DFT results

r2SCAN+rVV10 predicts that the reaction O-SbCl2* + H2O + H2O → O-SbCl(OH)* + HCl + H2O (co-reactant's ligand exchange; following O-H* + SbCl3 → O-SbCl2* + HCl; the grafted Sb is bonded to one O of the surface) on α-cristobalite SiO2(101) with 4.9 single silanols per nm² (1.63 nm² cell) (remark: not checked against measurements) has an E_coads of both molecules before reaction, negative = bound of -1.31 eV, an E(separated products) − E(separated reactants) of 0.55 eV, a ΔE_rxn from the separated reactants to the separated products, at the most favourable site found of 0.31 eV, a reaction energy excluding product desorption (separated reactants to adsorbed products) of -0.75 eV and a total E_des of the two product gases of 1.30 eV.